Computed values

| Compound | Symmetry | Case | Functional | Remark | Result |
|---|---|---|---|---|---|
| ordered Ga0.5Al0.5P0.5As0.5 | P3m1, trigonal | neutral Al on the P site (Al_P), supercell of 36 atoms | PBEsol+D3(BJ) | doubtful: the moment doesn't fit the electron count, so bands are partly filled on this k-mesh | net spin magnetic moment per cell 0.745 μ_B; largest single-site spin moment (m_max) 0.223 μ_B |
| NbYO4 | P2/c, monoclinic | neutral Nb self-interstitial (Nb_i), supercell of 24 atoms | WC | - | net spin magnetic moment per cell 0.985 μ_B; largest single-site spin moment (m_max) 0.373 μ_B |
| Sc3In3Al2N8 | P3m1 | Zn substituting for Al (site 2 of 2), 1 in 4 | DFT-r2SCAN | - | net spin magnetic moment per cell 1 μ_B; largest single-site spin moment (m_max) 0.215 μ_B |
| ZnBr2 | P42/nmc | Ga substituting for Zn, 1 in 8 | rVV10 | doubtful | net spin magnetic moment per cell 0.109 μ_B; largest single-site spin moment (m_max) 0.031 μ_B |
| Zn2BaSi2O7 | Cmcm, orthorhombic | Sb dopant on a Si site (Sb_Si), 1/4 substitution | mBJ | - | net spin magnetic moment per cell 1 μ_B; largest single-site spin moment (m_max) 0.215 μ_B |
| Ta2Ba4O9 | P63/m, hexagonal | Ge dopant on a Ta site (Ge_Ta), 1/4 substitution | DFT-r2SCAN | - | net spin magnetic moment per cell 1 μ_B; largest single-site spin moment (m_max) 0.230 μ_B |
| VRb2F4 | I4/mmm, tetragonal | Cs dopant on a Rb site (Cs_Rb), 1/8 substitution | r2SCAN+rVV10 | - | net spin magnetic moment per cell 0.000 μ_B; largest single-site spin moment (m_max) 2.396 μ_B |
| RbMgBiCl6 | P312 | neutral Li interstitial, 27-atom cell | EV93 | - | net spin magnetic moment per cell 1 μ_B; largest single-site spin moment (m_max) 0.474 μ_B |
| SnZnSi2O7 | C2/c, monoclinic | Ga dopant on a Zn site (Ga_Zn), 1/4 substitution | r2SCAN+rVV10 | - | net spin magnetic moment per cell 1 μ_B; largest single-site spin moment (m_max) 0.217 μ_B |
| Ta2NiO6 | P42/mnm, tetragonal | Co dopant on a Ni site (Co_Ni), 1/4 substitution | DFT-PBEsol | - | net spin magnetic moment per cell 9 μ_B; largest single-site spin moment (m_max) 2.525 μ_B |
| ordered In0.625Ga0.375Se0.5S0.5 | P1, triclinic | Br dopant on a Se site (Br_Se) (site 2 of 4), 1/8 substitution | rVV10 | doubtful | net spin magnetic moment per cell 0.333 μ_B; largest single-site spin moment (m_max) 0.037 μ_B |
| GaFe8NbTa2 | P3m1, trigonal | neutral Ta vacancy (V_Ta) (next to 12 Fe, 1 Ga and 3 Nb), supercell of 36 atoms | TASK | doubtful: the result may have an error that comes from the set-up or the analysis | net spin magnetic moment per cell 11.57 μ_B |